Computed values

MgO(100), initially bare, with O swapped for 2 F at 11.4 nm⁻², recoil ejection of O from the surface, kick along the outward normal to the O atom, which has 4 O-Mg bonds to the surface and lies 2.09 Å below the highest atom, 1.41 nm² cell at 0 K
functional: RPBE on r²SCAN geometries
remark: not checked against measurements
frozen-atom removal energy (to take neutral O far away with every atom frozen): 8.97 eV

amorphous InZnO_x (In/Zn = 1/2), O atom (neighbours Zn at 2.07 Å (which has 3 O), Zn at 2.07 Å (4 O), Zn at 2.11 Å (5 O), Zn at 2.13 Å (5 O), Zn at 2.32 Å (5 O); 2.67 Å from the defect) at an O vacancy (charge 0; the missing O was bonded to 4 Zn; nearest metals Zn at 1.4 Å, Zn at 1.6 Å, Zn at 1.7 Å, Zn at 2.3 Å and Zn at 3.1 Å), 1 eV broadening, energy scale calibrated to ZnO's measured peak
functional: LAK with a full core hole on r²SCAN geometries
remark: not checked against measurements; a learned potential made the glass
peak cross-section of the O K-edge absorption (1st of 4 peaks): 1.32 Mb
peak cross-section of the O K-edge absorption (2nd of 4 peaks): 0.68 Mb
peak cross-section of the O K-edge absorption (3rd of 4 peaks): 0.50 Mb
peak cross-section of the O K-edge absorption (4th of 4 peaks): 0.41 Mb

Rh (space group Fm3̄m), interstitial H paired with Ti substituting for Rh, 108-site supercell
functional: r2SCAN meta-GGA
Ti-H distance (in the most stable configuration found): 3.31 Å

a-InGaZnO (In:Ga:Zn = 3:2:1), O atom (bonded to 2 In and 2 Ga; 2.62 Å from the defect) at an O vacancy holding one H (charge -1; as H on metal; the missing O was bonded to 2 In, 1 Ga and 1 Zn; nearest metals Ga at 1.9 Å, Zn at 2.1 Å, In at 2.2 Å, In at 2.4 Å and In at 3.6 Å)
functional: r2SCAN meta-GGA
remark: such values missed their lab check; a learned potential made the glass; it may ionize in a larger cell; metals trap two of the electrons, and in HSE06 such forms are almost never as stable as charge +1
quadrupole coupling C_Q of ¹⁷O: -2.00 MHz
field-gradient asymmetry η: 0.29

rearranged form of amorphous Al2O3 with F, then modified (O replaced by 2 F: 0.9 per nm²), recoil ejection of AlF from the surface, kick along the outward normal to the group AlF as a whole with ligands that it shared with its neighbours, which has 3 Al-O, 1 Al-F and 1 F-Al bonds to the surface and whose Al lies 3.95 Å below the highest atom, 1.11 nm² cell at 0 K
functional: PBEsol on r²SCAN geometries
remark: not checked against measurements; a learned potential made the glass
frozen-atom removal energy (to take neutral AlF far away with every atom frozen): 13.44 eV

H₂ on the (321) surface of molybdenum precovered with 6.3 iodine atoms per nm², 1.11 nm² cell
functional: rev-vdW-DF2
remark: an adsorbed state may be short-lived
net Bader charge on the adsorbate: -0.01 e
work function change on adsorption: -0.01 eV
highest harmonic wavenumber of the adsorbate: 4280 cm-1

w-AlN, complex formed by a scandium substitutional on aluminum and a lithium substitutional on aluminum (ScAl–LiAl), charge 0, spin 1, about Cs symmetry, nucleus: Al with 4 N at 1.87 to 1.91 Å, 1.91 Å from the atom with the most spin, mean of 2 alike
functional: HSE06 hybrid DFT
remark: the isotropic part lacks core polarization
isotropic ²⁷Al hyperfine coupling a: -11.4 MHz
axial ²⁷Al hyperfine coupling b (A∥ = a + 2b): 0.89 MHz

bixbyite In2O3 (space group Ia-3), Mg on In's site next to a vacancy of In, on the In site with 6 O neighbours at a mean 2.18 Å and the In site with 6 O neighbours at a mean 2.19 Å, net spin 0 μB at charge -2 and 1 μB at charge -3, in a metastable form at charge -2
functional: HSE06 hybrid DFT
remark: one charge is never the lowest (negative U); a lower electronic state was found; the pair isn't bound at some charges; one vibration describes it poorly; such barriers missed their lab check, and real ones can be far lower
classical capture barrier from the configuration-coordinate curves (electron capture at charge -2): 1.21 eV

pristine Ir(111) slab, band of the bend of OH bonded to two Ir (2 modes per cell) at the reacting site before the step OH* → O* + H* (earlier: OH is adsorbed alone), 1.0 nm² cell
functional: rev-vdW-DF2
remark: such values missed their lab check in r2SCAN+rVV10
harmonic wavenumber (intensity-weighted mean): 728 cm-1

a single Zr adatom on bare anatase TiO2(101)
functional: r²SCAN+rVV10
remark: the adatom is metastable, as it's lower once it enters or rearranges the surface
distance to the nearest O atom (at its lowest site): 2.01 Å
height above the clean surface's outermost atom (at its lowest site): 0.60 Å
Bader charge (at its lowest site): 2.00 e
magnitude of its Hirshfeld spin moment (at its lowest site): 0.82 μB

reaction Al(CH3CH(CH2)CH3)2(acac)* → Al(CH3CH(CH2)CH3)(acac)* + CH3CH(CH2)CH3* on Al/Cu-terminated η2-CuAl(001) (axes b < c < a), acac: acetylacetonate
functional: harmonic transition-state theory on r²SCAN+rVV10//rev-vdW-DF2
remark: the same calculation in rev-vdW-DF2 missed its lab check on barriers
log10 of the forward rate constant in s⁻¹ (200 °C): 8.5
log10 of the forward rate constant in s⁻¹ (300 °C): 9.2
log10 of the forward rate constant in s⁻¹ (400 °C): 9.8
log10 of the backward rate constant in s⁻¹ (300 °C, per site at unit coverages): 3.2
log10 of the reaction probability per collision from the gas (300 °C): 0.0

α-quartz O₂Si (space group P3₂21), complex formed by copper at an interstitial site and a boron substitutional on silicon (Cuᵢ–B_Si), net spin 1 μB at charge -1 and 0 μB at charge -2, in a metastable form at charge -2
functional: HISS
remark: one charge is never the lowest (negative U); such values missed their lab check
emission width at 0 K (hole capture at charge -2): 0.68 eV

F⁻ attack on a Hf(OH)₃-OHf(OH)₃ cluster representing HfO₂ with Hf–O bond rupture in aqueous medium, 4 further explicit waters, etchant at 1 mol/L, a path on which the metal first binds the new group
functional: LC-ωPBE-D3(BJ)/SMD//B3LYP-D4
remark: this method missed its lab check; the change with temperature is unreliable; the metal has fewer neighbors than in many solids, so may react far more easily than its film; the metal may hold too few waters; ωB97M-V's barriers on metals are below measured ones; forms with a further bridge, which can be much lower, were left out
log10 of the Eyring rate per bond in s⁻¹ (80 °C, 1 mol/L of etchant): 3.9

gaseous CI2, name: diiodomethylene
functional: binary-encounter-Bethe (BEB) theory on G0W0 levels//ωB97X-D3(BJ)
remark: not checked against measurements
total electron-impact ionization cross section at 70 eV: 12.9 Å²
total electron-impact ionization cross section at 100 eV: 11.8 Å²
total electron-impact ionization cross section at 200 eV: 8.61 Å²
total electron-impact ionization cross section at 500 eV: 4.73 Å²
total electron-impact ionization cross section at 1000 eV: 2.79 Å²

(101̄0) surface of GaN with one NH₂ group bonded to each outermost gallium and one hydrogen atom to each outermost nitrogen, band of the symmetric N-H stretch of weakly hydrogen-bonded NH2 bonded to Ga and Hf (one mode per cell) at the reacting site after the step N-H* + HfCl4 → N-HfCl3* + HCl, 1.0 nm² cell
functional: DFT (PBEsol)
remark: the product may have lower forms
mean length of the stretching bonds: 1.031 Å

Mn cluster of 4 atoms on the Si(111) surface, each top Si site bearing a single CH₃, unreacted with the surface
functional: HSE06+D3(BJ)//r²SCAN+rVV10
remark: the same calculation in r2SCAN+rVV10 missed its lab check; another search's cluster is lower in this method; rests on an intact structure that is metastable against reacting with the surface; its magnetic state differs between methods
energy of the heaped or upright form less the flat-lying form: -0.75 eV

As_Ti in Ti₅Si₃(0001) (Si/Ti-terminated, site depth 5.1 Å), As relaxes off the site
functional: rev-vdW-DF2
remark: this method missed its lab check on pure metals
substitution energy (As taken from gaseous AsH3 minus 3/2 H2, Ti returned to solid Ti): 0.90 eV

cubic AsB, complex formed by hydrogen at an interstitial site and a silicon substitutional on boron (Hᵢ–Si_B), charge 0, C3v symmetry, local vibrational mode: the 3rd highest of 4, mostly of atoms other than the defect's H, 2-fold degenerate, in a phonon gap
functional: HSE06 at r²SCAN's lattice
remark: its lab check passed, but had no case like this
harmonic wavenumber (64-site cell, one k-point): 515 cm-1

near-interface O vacancy in HfO₂/Ge(001), 2.4 Å into the amorphous HfO2 from interface 1, the upper (001) face of Ge against HfO2, total charge +1, reaction: H in the O vacancy → the vacancy + H on a nearby anion
functional: HISS
remark: one path at one site in one model; more than one step, with one saddle converged; a lower spin state wasn't relaxed; not checked against measurements
forward barrier: 2.67 eV

YF₃(010) with an extra YF₃ formula unit, reaction Y(hfac)2* + F* + Hhfac(g) → Y(hfac)3* + HF(g) at the added Y atom (originally bonded to 6 F), 1.66 nm² cell
functional: r²SCAN+rVV10
remark: not checked against measurements
reaction energy of the ligand's uptake: -0.32 eV

Ge-I, complex formed by a substitutional nitrogen impurity and a substitutional indium impurity (NGe–InGe), at the measured lattice, charge -1, spin 1/2, about C3v symmetry, nucleus: In with 1 N at 2.32 Å and 3 Ge at 2.60 Å, part of the defect, 3.46 Å from the atom with the most spin
functional: r²SCAN on HSE06 geometries
remark: the cell is far too small for this state; sensitive to the k-mesh
net spin on the atom (in its Voronoi cell): 0.019 electrons

Si₂Ti (space group Cmcm), sulfur trapped by the titanium vacancy, S next to 8 Si, including the vacancy's formation, S taken from H2S with release of H2, removed Ti referred to the pure element
functional: RPBE on rescaled r²SCAN geometries
remark: not checked against measurements
solution energy (without zero-point energy): 4.68 eV
solution energy (with zero-point energy from r2SCAN): 4.60 eV

a-InGaZnO (In:Ga:Zn = 5:1:6), O atom (neighbours Zn at 2.01 Å (which has 4 O), Zn at 2.03 Å (5 O), Zn at 2.04 Å (3 O), Zn at 2.05 Å (5 O); 3.37 Å from the defect) at an O vacancy with one H 2.4 Å away (charge -1; as H on metal; the missing O was bonded to 1 In and 2 Zn; the metals nearest to the vacant site are Zn at 1.5 Å, Zn at 1.6 Å, In at 2.4 Å, Zn at 2.8 Å and Zn at 2.9 Å)
functional: r2SCAN meta-GGA
remark: not checked against measurements; a learned potential made the glass; it may ionize in a larger cell; metals trap two of the electrons, and in HSE06 such forms are almost never as stable as charge +1; without the cell's charged background, about 0.2 eV higher per unit of positive charge; with the core hole its sign may differ
initial-state O 1s binding-energy shift (relative to its element's mean in the defect-free film): -0.35 eV
initial-state O 1s binding-energy shift (relative to the same atom without the defect): -0.42 eV

near-interface V_O, SiO₂ on Si-strained Si₀.₅Ge₀.₅(001), 5.7 Å into the amorphous SiO2 from interface 1, total charge 0, reaction: Si-Si + H2 → Si-H + H-Si
functional: RPBE
remark: one path at one site in one model; the reactants have a lower arrangement; not checked against measurements
energy of the initial state relative to the neutral site alone and H2 in the gas: 0.96 eV

aqueous cleavage of the Si-B bond of SiH2(OH)-BH3⁻ (a cluster model of boron-doped silicon) by water (helped by H3PO4), 3 further explicit waters, etchant at 1 mol/L, direct path with no adduct
functional: ωB97M-V/SMD//B3LYP-D4
remark: this method missed its lab check; the change with temperature is unreliable
Gibbs energy barrier at 80 °C (largest rise from the reactants or any minimum reached first): 90.3 kJ/mol
log10 of the Eyring rate per bond in s⁻¹ (80 °C, 1 mol/L of etchant): -0.5
Gibbs energy barrier at 160 °C (largest rise from the reactants or any minimum reached first): 105.5 kJ/mol
log10 of the Eyring rate per bond in s⁻¹ (160 °C, 1 mol/L of etchant): 0.2

lone Ag adatom on stepped Pd(111) at the B step (triangular microfacet)
functional: transition-state theory on RPBE with PBEsol's prefactor
remark: the same calculation in r2SCAN+rVV10 missed its lab check on barriers; the slab's magnetism may be an artefact; the prefactor is assumed, and may be tenfold off
rate per path of descending the step by exchange (25 °C): 79000 s⁻¹
rate per path of descending the step by exchange (100 °C): 2.3e+06 s⁻¹
rate per path of descending the step by exchange (250 °C): 1e+08 s⁻¹
rate per path of descending the step by exchange (400 °C): 8.6e+08 s⁻¹

W(PF₃)₃⁺ + PF₃ + 2e⁻ channel in electron ionization of gas-phase W(PF₃)₄
functional: B2GP-PLYP-D3(BJ)//ωB97X-D3(BJ)
remark: not checked against measurements
thermochemical threshold energy at 0 K: 10.25 eV

amorphous In-Ga oxide (In:Ga = 1:5), O atom (bonded to 1 In and 2 Ga at 1.85 to 2.23 Å), defect-free, quenched sample 5
functional: LAK on r²SCAN geometries
remark: such values missed their lab check; a learned potential made the glass
quadrupole coupling C_Q of ¹⁷O: 4.31 MHz

amorphous Si₄₀O₇₀ (SiOₓ, x = 1.75), one He atom, at one cell's bottleneck, in a ring of 10 Si and 9 O atoms, centred 2.19 Å from the nearest atom of the undisturbed glass, closest contact He to O 2.36 Å
functional: PBE0-D3(BJ) on r²SCAN+rVV10 geometries
remark: not checked against measurements; the glass is a bond-switching model
barrier to permeation (highest point of the easiest path through the glass, relative to the free gas): 0.24 eV
barrier to diffusion (highest point of the easiest path through the glass, relative to the lowest site): 0.31 eV

amorphous GaZnO_x (Ga/Zn = 1/5), Zn atom (bonded to 3 O; to 4 O without the defect; 2.48 Å from the defect) at an O vacancy (charge 0; the missing O was bonded to 2 Ga and 1 Zn; nearest metals Ga at 1.6 Å, Ga at 1.8 Å, Zn at 2.5 Å, Zn at 3.0 Å and Zn at 3.4 Å)
functional: LAK on r²SCAN geometries
remark: such values missed their lab check; a learned potential made the glass
quadrupole coupling C_Q of ⁶⁷Zn: 44.9 MHz

Zr(CH₃)Cl₃···In(CH₃)₂Cl product complex formed by gas-phase ligand exchange between ZrCl₄ and In(CH₃)₃, singlet
functional: ωB97M-V//ωB97X-D3(BJ)
remark: not checked against measurements
enthalpy at 298 K relative to the separated reactants: -73.0 kJ/mol

nitrided SiO2 on Si(001), O atom (bonded to 2 Si at 1.59 to 1.71 Å with an angle of 144°; 3.0 Å from the defect's centre; 1.6 Å into the amorphous SiO2 from the interface) at a regular Si-Si bond with added N (charge -1; 1.0 Å into the Si from the interface) in a stack
functional: HSE06 ΔSCF
remark: atoms' shifts narrowly missed their lab check; one small model of the interface
core-level O 1s binding-energy shift (relative to the same atom without the defect): -1.64 eV